B2GP-PLYP-D3(BJ)//ωB97X-D3(BJ) run on the gas-phase dissociative electron attachment e⁻ + GaMe(O2CH) → Ga(O2CH) + CH3⁻ (remark: not checked against measurements) finished: thermochemical threshold energy at 0 K = 1.07 eV
PBEsol on HSE06 geometries run on quartz (SiO2) (P3_221), Al_Si–Cu_i center, charge +1, spin 1/2, about C1 symmetry, nucleus: O with 2 Si at 1.68 Å and 1 Cu at 1.92 Å, 1.92 Å from the atom with the most spin finished: isotropic ¹⁷O hyperfine coupling a = -22.1 MHz, axial ¹⁷O hyperfine coupling b (A∥ = a + 2b) = -8.61 MHz, quadrupole coupling eQVzz/h of ¹⁷O = 5.21 MHz, net spin on the atom (in its Voronoi cell) = 0.048 electrons